Simulation summary

## polar o-HfO2 with 12.5% of the cations replaced by Gd and 3.12% of the O sites left vacant as compensation, (111) layer under equibiaxial strain of -2%, one Hf28Gd4O62 special quasi-random cell, domain-wall-free switching through Pbcm with oxygen displaced across the cation layers
DFT-r2SCAN results
remark: not checked against measurements
polarisation switching barrier: 188.4 meV per formula unit
energy of the switched state relative to the initial state, with the dopant sites unchanged: 29.1 meV per formula unit
Ps along c (ΔP/2): 72.2 μC/cm²